Computed values

AM05 predicts that In3GaSb4 in R-3m has a density of states N(E) averaged over approximately E_F ± 0.2 eV of 0.631 states/eV per atom.